formula & space group & theory & remark & result \\
\hline
PtAsS & P2$_{1}$3, No. 198 & DFT-r2SCAN & - & formation enthalpy -0.45 eV per atom \\
EuNi$_{2}$B$_{2}$C & I4/mmm, No. 139 & DFT-PBE & - & formation enthalpy -0.39 eV per atom \\
CaPtBi & F-43m, No. 216 & DFT-r2SCAN & - & mean atomic volume 25.7 Å³/atom \\
K$_{2}$CuMnCl$_{6}$ & P4/m, No. 83 & r2SCAN+rVV10 & - & mean atomic volume 22.8 Å³/atom \\
ZnGe2P2 & P1 & DFT-r2SCAN & - & first-step O$_{2}$ uptake by mass 35.2 % \\
Rh$_2$ErSi & R$\bar{3}$m, rhombohedral & DFT-PBE & 4f moments left out & magnetization M 0.00 Bohr magnetons per atom \\
KBiClF$_{7}$ & C2/m, No. 12 & DFT-HSE06 & - & calculated direct band gap 3.40 eV \\
Ca$_{3}$VN$_{3}$ & Cmcm, No. 63 & DFT-PBE & - & calculated band gap E$_{g}$ 0.69 eV \\
Gd2S3 & Pnma & a learned potential, harmonic, on a structure that the potential relaxed and DFT didn't & - & minimum optical mode frequency at Γ from a machine-learning force field (MLFF, imaginary modes negative) 55 1/cm; MLIP highest zone-center phonon frequency without the non-analytical correction 346 1/cm; lowest cell-doubling zone-boundary phonon frequency (MLIP, imaginary modes shown as negative) 42 1/cm; wavenumber of the largest imaginary mode from a machine-learned force field (written as negative, 0 if absent) 0 1/cm; maximum phonon frequency (machine-learning potential) 346 1/cm; average vibrational frequency calculated with a machine-learned force field 192 1/cm \\
RbMoI$_{4}$ & P2$_{1}$/m, No. 11 & r2SCAN+rVV10 & - & magnetization M 0.00 Bohr magnetons per atom \\
LaSeS & P21/c & DFT-r2SCAN & - & calculated density 5.50 g/cm^3; decomposition energy (negative if stable) 49 meV/atom; cohesive energy of the solid 5.19 eV per atom \\
Ba$_{4}$Ni$_{3}$O$_{9}$ & P-6m2, No. 187 & r2SCAN+U & - & formation enthalpy -1.97 eV per atom \\
monoclinic Sr$_{2}$FeWO$_{6}$ & - & DFT-PBE & - & magnetization M 0.40 Bohr magnetons per atom \\
NaB$_{2}$H$_{7}$ & Pnn2, No. 34 & DFT-r2SCAN & - & formation enthalpy -0.23 eV per atom \\
GdAg$_{2}$Zn & Fm-3m, No. 225 & DFT-r2SCAN & - & maximum local magnetic moment 7.16 Bohr magnetons; saturation magnetization 1.11 T; magnitude of the spin polarisation P at the Fermi energy 13 %; energy advantage of parallel spin alignment over the best alternative arrangement 4 meV per magnetic atom \\
CsCl-type MnZn & - & DFT-PBE & - & magnetization M 0.00 Bohr magnetons per atom \\